First-principles data

a-In-Ga-O (cation ratio In:Ga = 2:1), O atom (bonded to 4 In; 3.80 Å from the defect) at an O vacancy (charge +2; the missing O was bonded to 2 In and 2 Ga; nearest metals Ga at 2.3 Å, Ga at 2.3 Å, In at 2.4 Å, In at 2.4 Å and In at 3.6 Å)
functional: r2SCAN
remark: not checked against measurements; a learned potential made the glass; without the cell's charged background, about 0.2 eV higher per unit of positive charge; with the core hole its sign may differ
initial-state O 1s binding-energy shift (relative to its element's mean in the defect-free film): -0.41 eV
initial-state O 1s binding-energy shift (relative to the same atom without the defect): -0.08 eV

a-In-Zn-O (cation ratio In:Zn = 1:2), O atom (bonded to 1 In and 3 Zn; 3.33 Å from the defect) at interstitial H (charge -1; as H on metal; nearest metals In at 1.9 Å, In at 2.0 Å, Zn at 2.8 Å, In at 2.9 Å and Zn at 3.1 Å)
functional: r2SCAN
remark: not checked against measurements; a learned potential made the glass; usually not the lowest form at this charge; without the cell's charged background, about 0.2 eV higher per unit of positive charge; with the core hole its sign may differ
initial-state O 1s binding-energy shift (relative to its element's mean in the defect-free film): -0.24 eV
initial-state O 1s binding-energy shift (relative to the same atom without the defect): -0.06 eV

amorphous In2O3, O atom (bonded to 3 In; to 4 In without the defect; 1.52 Å from the defect) at an O vacancy (charge +2; the missing O was bonded to 4 In; nearest metals In at 2.4 Å, In at 2.4 Å, In at 2.4 Å, In at 2.5 Å and In at 3.1 Å)
functional: r2SCAN
remark: not checked against measurements; a learned potential made the glass; without the cell's charged background, about 0.2 eV higher per unit of positive charge; with the core hole its sign may differ
initial-state O 1s binding-energy shift (relative to its element's mean in the defect-free film): 0.19 eV
initial-state O 1s binding-energy shift (relative to the same atom without the defect): 0.57 eV

amorphous In-Ga oxide (In:Ga = 1:5), O atom (bonded to 1 In and 2 Ga; 3.78 Å from the defect) at interstitial H (charge +1; as a hydroxyl; nearest metals Ga at 2.5 Å, In at 2.6 Å, Ga at 2.6 Å, In at 2.6 Å and Ga at 2.7 Å)
functional: r2SCAN
remark: not checked against measurements; a learned potential made the glass; without the cell's charged background, about 0.2 eV higher per unit of positive charge; with the core hole its sign may differ
initial-state O 1s binding-energy shift (relative to its element's mean in the defect-free film): 0.30 eV
initial-state O 1s binding-energy shift (relative to the same atom without the defect): 0.10 eV

amorphous phase of In-Ga-Zn-O with 1:4:1 cation stoichiometry, O atom (bonded to 2 In and 1 Ga; 3.26 Å from the defect) at interstitial H (charge -1; as a hydroxyl; nearest metals Ga at 2.4 Å, Zn at 2.4 Å, Ga at 2.5 Å, Ga at 2.5 Å and In at 2.8 Å)
functional: r2SCAN
remark: not checked against measurements; a learned potential made the glass; metals trap two of the electrons, and in HSE06 such forms are almost never as stable as charge +1; without the cell's charged background, about 0.2 eV higher per unit of positive charge; with the core hole its sign may differ
initial-state O 1s binding-energy shift (relative to its element's mean in the defect-free film): -0.48 eV
initial-state O 1s binding-energy shift (relative to the same atom without the defect): -0.39 eV

a-Ga-Zn-O (cation ratio Ga:Zn = 2:1), O atom (bonded to 2 Ga and 1 Zn; 3.80 Å from the defect) at an O vacancy with two H 3.4 and 5.8 Å away (charge +2; as one H on metal and a hydroxyl; the missing O was bonded to 2 Ga and 1 Zn; the metals nearest to the vacant site are Ga at 1.7 Å, Ga at 2.0 Å, Zn at 2.2 Å, Ga at 3.3 Å and Zn at 3.4 Å)
functional: r2SCAN
remark: not checked against measurements; a learned potential made the glass; includes a lasting rearrangement of the glass; without the cell's charged background, about 0.2 eV higher per unit of positive charge; with the core hole its sign may differ
initial-state O 1s binding-energy shift (relative to its element's mean in the defect-free film): -0.10 eV
initial-state O 1s binding-energy shift (relative to the same atom without the defect): 0.10 eV

amorphous phase of In-Ga-Zn-O with 1:1:4 cation stoichiometry, O atom (bonded to 1 Ga and 3 Zn; 2.43 Å from the defect) at an O vacancy with one H 4.2 Å away (charge -1; as H on metal; the missing O was bonded to 1 In and 3 Zn; the metals nearest to the vacant site are Ga at 1.5 Å, In at 1.8 Å, Zn at 2.5 Å, Zn at 2.6 Å and Zn at 3.3 Å)
functional: r2SCAN
remark: not checked against measurements; a learned potential made the glass; metals trap two of the electrons, and in HSE06 such forms are almost never as stable as charge +1; without the cell's charged background, about 0.2 eV higher per unit of positive charge; with the core hole its sign may differ
initial-state O 1s binding-energy shift (relative to its element's mean in the defect-free film): 0.50 eV
initial-state O 1s binding-energy shift (relative to the same atom without the defect): 0.07 eV

amorphous In-Ga-Zn oxide (In:Ga:Zn = 5:1:6), O atom (bonded to 1 In, 1 Ga and 1 Zn; 3.77 Å from the defect) at an O vacancy holding one H (charge -1; as H on metal; the missing O was bonded to 2 In and 2 Zn; nearest metals Zn at 2.0 Å, In at 2.0 Å, Zn at 2.2 Å, In at 2.4 Å and Zn at 3.1 Å)
functional: r2SCAN
remark: not checked against measurements; a learned potential made the glass; it may ionize in a larger cell; metals trap two of the electrons, and in HSE06 such forms are almost never as stable as charge +1; without the cell's charged background, about 0.2 eV higher per unit of positive charge; with the core hole its sign may differ
initial-state O 1s binding-energy shift (relative to its element's mean in the defect-free film): -0.24 eV
initial-state O 1s binding-energy shift (relative to the same atom without the defect): 0.04 eV

amorphous phase of In-Ga-Zn-O with 3:1:1 cation stoichiometry, O atom (bonded to 1 In, 1 Ga and 1 Zn; 3.62 Å from the defect) at interstitial H (charge +1; as a hydroxyl; nearest metals In at 2.5 Å, Ga at 2.6 Å, Zn at 2.6 Å, In at 2.6 Å and In at 2.7 Å)
functional: r2SCAN
remark: not checked against measurements; a learned potential made the glass; without the cell's charged background, about 0.2 eV higher per unit of positive charge; with the core hole its sign may differ
initial-state O 1s binding-energy shift (relative to its element's mean in the defect-free film): -0.19 eV
initial-state O 1s binding-energy shift (relative to the same atom without the defect): -0.02 eV

amorphous In-Ga-Zn oxide (In:Ga:Zn = 3:2:1), O atom (bonded to 2 In and 2 Ga; 2.76 Å from the defect) at an O vacancy holding one H (charge +1; as H on metal; the missing O was bonded to 2 In, 1 Ga and 1 Zn; nearest metals Ga at 1.9 Å, Zn at 2.1 Å, In at 2.3 Å, In at 2.7 Å and In at 3.2 Å)
functional: r2SCAN
remark: not checked against measurements; a learned potential made the glass; without the cell's charged background, about 0.2 eV higher per unit of positive charge; with the core hole its sign may differ
initial-state O 1s binding-energy shift (relative to its element's mean in the defect-free film): 0.53 eV
initial-state O 1s binding-energy shift (relative to the same atom without the defect): 0.14 eV

a-Ga-Zn-O (cation ratio Ga:Zn = 1:2), O atom (neighbours Zn at 1.94 Å (which has 5 O), Ga at 1.96 Å (3 O), Zn at 2.02 Å (4 O), Zn at 2.13 Å (4 O); 2.02 Å from the defect) at an O vacancy holding one H (charge -1; as H on metal; the missing O was bonded to 1 Ga and 2 Zn; nearest metals Zn at 1.3 Å, Zn at 2.0 Å, Ga at 2.7 Å, Ga at 3.2 Å and Ga at 3.4 Å)
functional: r2SCAN
remark: not checked against measurements; a learned potential made the glass; metals trap two of the electrons, and in HSE06 such forms are almost never as stable as charge +1; without the cell's charged background, about 0.2 eV higher per unit of positive charge; with the core hole its sign may differ
initial-state O 1s binding-energy shift (relative to its element's mean in the defect-free film): -0.23 eV
initial-state O 1s binding-energy shift (relative to the same atom without the defect): -0.63 eV

amorphous In-Ga-Zn oxide (In:Ga:Zn = 2:3:1), O atom (bonded to 3 Ga; 3.01 Å from the defect) at an O vacancy holding one H (charge +1; as H on metal; the missing O was bonded to 2 In and 2 Ga; nearest metals Ga at 1.9 Å, Ga at 2.2 Å, In at 2.4 Å, In at 2.4 Å and Zn at 3.5 Å)
functional: r2SCAN
remark: not checked against measurements; a learned potential made the glass; without the cell's charged background, about 0.2 eV higher per unit of positive charge; with the core hole its sign may differ
initial-state O 1s binding-energy shift (relative to its element's mean in the defect-free film): 0.78 eV
initial-state O 1s binding-energy shift (relative to the same atom without the defect): 0.03 eV

a-Ga-Zn-O (cation ratio Ga:Zn = 1:1), O atom (bonded to 2 Ga and 1 Zn; 3.19 Å from the defect) at an O vacancy with one H 2.2 Å away (charge -1; as H on metal; the missing O was bonded to 1 Ga and 3 Zn; the metals nearest to the vacant site are Zn at 1.5 Å, Zn at 1.9 Å, Zn at 2.1 Å, Ga at 2.3 Å and Ga at 3.4 Å)
functional: r2SCAN
remark: not checked against measurements; a learned potential made the glass; the structure isn't a minimum in HSE06; metals trap two of the electrons; without the cell's charged background, about 0.2 eV higher per unit of positive charge; with the core hole its sign may differ
initial-state O 1s binding-energy shift (relative to its element's mean in the defect-free film): -0.22 eV
initial-state O 1s binding-energy shift (relative to the same atom without the defect): -0.09 eV

amorphous phase of In-Ga-Zn-O with 1:3:6 cation stoichiometry, O atom (bonded to 1 Ga and 2 Zn; 2.85 Å from the defect) at an O vacancy with one H 2.9 Å away (charge -1; as H on metal; the missing O was bonded to 1 Ga and 2 Zn; the metals nearest to the vacant site are Ga at 1.5 Å, Zn at 1.7 Å, Zn at 1.8 Å, Zn at 2.7 Å and Ga at 3.3 Å)
functional: r2SCAN
remark: not checked against measurements; a learned potential made the glass; metals trap two of the electrons, and in HSE06 such forms are almost never as stable as charge +1; without the cell's charged background, about 0.2 eV higher per unit of positive charge; with the core hole its sign may differ
initial-state O 1s binding-energy shift (relative to its element's mean in the defect-free film): -0.76 eV
initial-state O 1s binding-energy shift (relative to the same atom without the defect): 0.10 eV

amorphous In-Ga-Zn oxide (In:Ga:Zn = 10:1:1), O atom (bonded to 3 In and 1 Zn; 3.08 Å from the defect) at an O vacancy (charge 0; the missing O was bonded to 3 In; nearest metals In at 2.1 Å, In at 2.2 Å, In at 2.8 Å, In at 3.6 Å and In at 3.6 Å)
functional: r2SCAN
remark: not checked against measurements; a learned potential made the glass; it may ionize in a larger cell; includes a lasting rearrangement of the glass; with the core hole its sign may differ
initial-state O 1s binding-energy shift (relative to its element's mean in the defect-free film): 0.36 eV
initial-state O 1s binding-energy shift (relative to the same atom without the defect): 0.16 eV

a-In-Zn-O (cation ratio In:Zn = 1:3), O atom (bonded to 1 In and 2 Zn; to 2 In and 2 Zn without the defect; 2.80 Å from the defect) at an O vacancy holding one H (charge -1; as H on metal; the missing O was bonded to 3 In and 1 Zn; nearest metals Zn at 1.8 Å, In at 1.9 Å, Zn at 2.0 Å, In at 2.8 Å and In at 3.7 Å)
functional: r2SCAN
remark: not checked against measurements; a learned potential made the glass; it may ionize in a larger cell; metals trap two of the electrons, and in HSE06 such forms are almost never as stable as charge +1; includes a lasting rearrangement of the glass; without the cell's charged background, about 0.2 eV higher per unit of positive charge; with the core hole its sign may differ
initial-state O 1s binding-energy shift (relative to its element's mean in the defect-free film): -0.19 eV
initial-state O 1s binding-energy shift (relative to the same atom without the defect): -0.36 eV